Th2Zr2Fe15 [R-3m] was studied in the learned potential PET-OMATPES, at its own relaxed structure and not DFT's, where its MLIP-relaxed volume equals 15.01 Å3/atom, its formation energy ΔE_f with structures relaxed and evaluated by a machine-learned interatomic potential equals 0.040 eV/atom and its machine-learned force field energy above the hull of competing phases at MLFF-optimised geometries equals 108 meV per atom.

Th2CoGe3 [Cmmm] was studied in the learned potential PET-OMATPES, at its own relaxed structure and not DFT's, where its MLIP-relaxed volume equals 21.76 Å3/atom, its formation energy ΔE_f with structures relaxed and evaluated by a machine-learned interatomic potential equals -0.622 eV/atom and its machine-learned force field energy above the hull of competing phases at MLFF-optimised geometries equals 131 meV per atom.

Sc2TeBr4 [C2] was studied in the learned potential PET-MAD, at its own relaxed structure and not DFT's, where its MLIP-relaxed volume equals 32.73 Å3/atom, its formation energy ΔE_f with structures relaxed and evaluated by a machine-learned interatomic potential equals -1.819 eV/atom and its machine-learned force field energy above the hull of competing phases at MLFF-optimised geometries equals 30 meV per atom.

Lu2NiGaO6 [P-6m2] was studied in the learned potential PET-OMATPES, at its own relaxed structure and not DFT's, where its MLIP-relaxed volume equals 11.55 Å3/atom, its formation energy ΔE_f with structures relaxed and evaluated by a machine-learned interatomic potential equals -2.753 eV/atom and its machine-learned force field energy above the hull of competing phases at MLFF-optimised geometries equals 68 meV per atom.

Within the learned potential PET-MAD, at its own relaxed structure and not DFT's, SrMgTiO4 [Pnma] is found to have a MLIP-relaxed volume of 14.34 Å3/atom, a formation energy ΔE_f with structures relaxed and evaluated by a machine-learned interatomic potential of -3.213 eV/atom and a machine-learned force field energy above the hull of competing phases at MLFF-optimised geometries of 122 meV per atom.

GeNF [Pca21] was studied in the learned potential PET-MAD, at its own relaxed structure and not DFT's, where its MLIP-relaxed volume equals 12.79 Å3/atom, its formation energy ΔE_f with structures relaxed and evaluated by a machine-learned interatomic potential equals -1.173 eV/atom and its machine-learned force field energy above the hull of competing phases at MLFF-optimised geometries equals -1 meV per atom.

BaPd4Si [Cmcm] was studied in the learned potential PET-MAD, at its own relaxed structure and not DFT's, where its MLIP-relaxed volume equals 18.58 Å3/atom, its formation energy ΔE_f with structures relaxed and evaluated by a machine-learned interatomic potential equals -0.609 eV/atom and its machine-learned force field energy above the hull of competing phases at MLFF-optimised geometries equals 82 meV per atom.

NbI3Br [P21/c] was studied in the learned potential PET-MAD, at its own relaxed structure and not DFT's, where its MLIP-relaxed volume equals 36.78 Å3/atom, its formation energy ΔE_f with structures relaxed and evaluated by a machine-learned interatomic potential equals -0.683 eV/atom and its machine-learned force field energy above the hull of competing phases at MLFF-optimised geometries equals 29 meV per atom.

Tl2PtI5 [P-1] was studied in the learned potential PET-MAD, at its own relaxed structure and not DFT's, where its MLIP-relaxed volume equals 40.75 Å3/atom, its formation energy ΔE_f with structures relaxed and evaluated by a machine-learned interatomic potential equals -0.475 eV/atom and its machine-learned force field energy above the hull of competing phases at MLFF-optimised geometries equals 26 meV per atom.

Li2Co2P3O11 [P1] was studied in the learned potential PET-OMATPES, at its own relaxed structure and not DFT's, where its MLIP-relaxed volume equals 10.21 Å3/atom, its formation energy ΔE_f with structures relaxed and evaluated by a machine-learned interatomic potential equals -2.106 eV/atom and its machine-learned force field energy above the hull of competing phases at MLFF-optimised geometries equals 64 meV per atom.

Within the learned potential PET-OMATPES, at its own relaxed structure and not DFT's, Rb3Cr4O12 [R3] is found to have a MLIP-relaxed volume of 16.25 Å3/atom, a formation energy ΔE_f with structures relaxed and evaluated by a machine-learned interatomic potential of -2.052 eV/atom and a machine-learned force field energy above the hull of competing phases at MLFF-optimised geometries of 64 meV per atom.

LiNiZnSi [F-43m] was studied in the learned potential PET-OMATPES, at its own relaxed structure and not DFT's, where its MLIP-relaxed volume equals 11.55 Å3/atom, its formation energy ΔE_f with structures relaxed and evaluated by a machine-learned interatomic potential equals -0.328 eV/atom and its machine-learned force field energy above the hull of competing phases at MLFF-optimised geometries equals 50 meV per atom.